DFT results

rev-vdW-DF2 gives AlHF₂ on Rh(111) (remark: a bond is so stretched that an adsorbate may be little more than its pieces) a ΔZPE_ads of 0.01 eV, a sum of net atomic Bader charges over the adsorbate of 0.42 e, a work function shift on adsorption at 1 adsorbate per 1.01 nm² of 0.67 eV and a maximum harmonic vibrational wavenumber of the adsorbate of 1851 cm-1.

rev-vdW-DF2 gives N/Ti-terminated TiN(100) with adsorbed TiBr₄ a ΔZPE_ads of 0.02 eV, a sum of net atomic Bader charges over the adsorbate of -0.80 e, a work function shift on adsorption at 1 adsorbate per 1.07 nm² of 1.24 eV and a maximum harmonic vibrational wavenumber of the adsorbate of 322 cm-1.

rev-vdW-DF2 predicts that SiH2Br2 adsorbed on Mo(110) (remark: some starts fell apart, so it may be short-lived) has a ΔZPE_ads of -0.05 eV, a sum of net atomic Bader charges over the adsorbate of -0.79 e, a work function shift on adsorption at 1 adsorbate per 1.12 nm² of -0.06 eV and a maximum harmonic vibrational wavenumber of the adsorbate of 1494 cm-1.

rev-vdW-DF2 gives AlFI₂ on the Al-terminated (110) surface of Al₃Ta a ΔZPE_ads of 0.01 eV, a sum of net atomic Bader charges over the adsorbate of -0.97 e, a work function shift on adsorption at 1 adsorbate per 1.4 nm² of 0.31 eV and a maximum harmonic vibrational wavenumber of the adsorbate of 463 cm-1.

rev-vdW-DF2 gives surface-bound (CH₃)₃CNH₂ on silicon-terminated tetragonal MoSi₂(112) a ΔZPE_ads of 0.07 eV, a sum of net atomic Bader charges over the adsorbate of -0.02 e, a work function shift on adsorption at 1 adsorbate per 1.24 nm² of -1.17 eV and a maximum harmonic vibrational wavenumber of the adsorbate of 3323 cm-1.

rev-vdW-DF2 predicts that CH₃CH(CH₃)CHC(CH₃)CH₃ on Ru(0001) has a ΔZPE_ads of -0.06 eV, a sum of net atomic Bader charges over the adsorbate of -0.20 e, a work function shift on adsorption at 1 adsorbate per 1.02 nm² of -1.22 eV and a maximum harmonic vibrational wavenumber of the adsorbate of 3040 cm-1.

rev-vdW-DF2 gives Al/Ni-terminated NiAl(110) with adsorbed N₂ a ΔZPE_ads of 0.05 eV, a sum of net atomic Bader charges over the adsorbate of -0.23 e, a work function shift on adsorption at 1 adsorbate per 0.94 nm² of 0.01 eV and a maximum harmonic vibrational wavenumber of the adsorbate of 2159 cm-1.

rev-vdW-DF2 predicts that Al/Ir-terminated IrAl(110) with adsorbed AlCl₂I has a ΔZPE_ads of 0.01 eV, a sum of net atomic Bader charges over the adsorbate of 0.27 e, a work function shift on adsorption at 1 adsorbate per 1.02 nm² of 0.29 eV and a maximum harmonic vibrational wavenumber of the adsorbate of 533 cm-1.

rev-vdW-DF2 predicts that HCl adsorbed on Co/Si-terminated CoSi2(110) has a ΔZPE_ads of 0.04 eV, a sum of net atomic Bader charges over the adsorbate of 0.03 e, a work function shift on adsorption at 1 adsorbate per 1.21 nm² of -0.36 eV and a maximum harmonic vibrational wavenumber of the adsorbate of 2738 cm-1.

rev-vdW-DF2 gives TiI₄ on Al-terminated gamma-TiAl(110) (remark: an adsorbed state has a lower form, perhaps behind a barrier) a ΔZPE_ads of 0.01 eV, a sum of net atomic Bader charges over the adsorbate of -0.67 e, a work function shift on adsorption at 1 adsorbate per 1.37 nm² of 0.41 eV and a maximum harmonic vibrational wavenumber of the adsorbate of 301 cm-1.

rev-vdW-DF2 gives a cyclo[CH₂CH₂CH₂CHCH] adsorbate on IrSi(011) with Si termination (axes b < a < c) a ΔZPE_ads of 0.04 eV, a sum of net atomic Bader charges over the adsorbate of -1.14 e, a work function shift on adsorption at 1 adsorbate per 1.57 nm² of -0.24 eV and a maximum harmonic vibrational wavenumber of the adsorbate of 2984 cm-1.

rev-vdW-DF2 gives SiFI₃ on the silicon-terminated (021) surface of C49-phase TiSi₂ (lattice parameters a < c < b) (remark: some starts fell apart, so it may be short-lived) a ΔZPE_ads of 0.02 eV, a sum of net atomic Bader charges over the adsorbate of -0.01 e, a work function shift on adsorption at 1 adsorbate per 1.36 nm² of 0.06 eV and a maximum harmonic vibrational wavenumber of the adsorbate of 856 cm-1.

rev-vdW-DF2 gives CH₃CHO adsorption on Ru/Si-terminated CsCl-type RuSi(110) a ΔZPE_ads of 0.06 eV, a sum of net atomic Bader charges over the adsorbate of -0.94 e, a work function shift on adsorption at 1 adsorbate per 0.97 nm² of -0.05 eV and a maximum harmonic vibrational wavenumber of the adsorbate of 3014 cm-1.

rev-vdW-DF2 gives CH₄ on W(110) a ΔZPE_ads of 0.01 eV, a sum of net atomic Bader charges over the adsorbate of -0.03 e, a work function shift on adsorption at 1 adsorbate per 1.14 nm² of -0.09 eV and a maximum harmonic vibrational wavenumber of the adsorbate of 3054 cm-1.

rev-vdW-DF2 predicts that cyclo[C(CH2CH3)CH2CH2CH2CH] adsorbed on Ni/Si-terminated NiSi(111) has a ΔZPE_ads of 0.02 eV, a sum of net atomic Bader charges over the adsorbate of -1.13 e, a work function shift on adsorption at 1 adsorbate per 1.16 nm² of -0.56 eV and a maximum harmonic vibrational wavenumber of the adsorbate of 3010 cm-1.

rev-vdW-DF2 gives AlHCl₂ on Ni(111) (remark: some starts fell apart, so it may be short-lived) a ΔZPE_ads of 0.01 eV, a sum of net atomic Bader charges over the adsorbate of 0.13 e, a work function shift on adsorption at 1 adsorbate per 0.85 nm² of 0.12 eV and a maximum harmonic vibrational wavenumber of the adsorbate of 1884 cm-1.

rev-vdW-DF2 gives Co/Si-terminated CoSi(100) with adsorbed SiF₂ a ΔZPE_ads of 0.06 eV, a sum of net atomic Bader charges over the adsorbate of 0.17 e, a work function shift on adsorption at 1 adsorbate per 1.17 nm² of 0.26 eV and a maximum harmonic vibrational wavenumber of the adsorbate of 858 cm-1.

rev-vdW-DF2 predicts that Al/Rh-terminated RhAl(110) with adsorbed AlH₂I (remark: a bond is so stretched that an adsorbate may be little more than its pieces; some starts fell apart, so it may be short-lived) has a ΔZPE_ads of 0 eV, a sum of net atomic Bader charges over the adsorbate of 0.67 e, a work function shift on adsorption at 1 adsorbate per 1.01 nm² of -0.03 eV and a maximum harmonic vibrational wavenumber of the adsorbate of 1757 cm-1.

rev-vdW-DF2 gives surface-bound CH₃CH₂CH₃ on (210)-oriented HfSi (silicon termination, axial lengths b < c < a) a ΔZPE_ads of 0.01 eV, a sum of net atomic Bader charges over the adsorbate of -0.06 e, a work function shift on adsorption at 1 adsorbate per 1.07 nm² of -0.42 eV and a maximum harmonic vibrational wavenumber of the adsorbate of 3011 cm-1.

rev-vdW-DF2 predicts that Ir(MeCp)(chd) adsorbed on Ir(211) (chd: 1,3-cyclohexadiene) (remark: some starts fell apart, so it may be short-lived) has a ΔZPE_ads of -0.11 eV, a sum of net atomic Bader charges over the adsorbate of -0.28 e, a work function shift on adsorption at 1 adsorbate per 1.82 nm² of -0.99 eV and a maximum harmonic vibrational wavenumber of the adsorbate of 3072 cm-1.

rev-vdW-DF2 predicts that HCHO on Cu(111) has a ΔZPE_ads of 0.05 eV, a sum of net atomic Bader charges over the adsorbate of -0.46 e, a work function shift on adsorption at 1 adsorbate per 0.9 nm² of -0.28 eV and a maximum harmonic vibrational wavenumber of the adsorbate of 3021 cm-1.

rev-vdW-DF2 predicts that atomic I adsorbed on Al/Sc-terminated Al3Sc(111) has a ΔZPE_ads of 0.01 eV, a sum of net atomic Bader charges over the adsorbate of -0.63 e, a work function shift on adsorption at 1 adsorbate per 1.16 nm² of 0.05 eV and a maximum harmonic vibrational wavenumber of the adsorbate of 103 cm-1.

rev-vdW-DF2 predicts that SiCl₃CH₂CHCH₂ on Si-terminated MnP-type RhSi(011), axes b < a < c has a ΔZPE_ads of 0.02 eV, a sum of net atomic Bader charges over the adsorbate of -1.21 e, a work function shift on adsorption at 1 adsorbate per 1.58 nm² of 0.04 eV and a maximum harmonic vibrational wavenumber of the adsorbate of 2967 cm-1.

rev-vdW-DF2 gives BH₂N(C(CH₃)(NCH(CH₃)₂))(CH(CH₃)₂)* on Co(0001) a ΔZPE_ads of -0.03 eV, a sum of net atomic Bader charges over the adsorbate of -0.36 e, a work function shift on adsorption at 1 adsorbate per 1.33 nm² of -1.48 eV and a maximum harmonic vibrational wavenumber of the adsorbate of 3133 cm-1.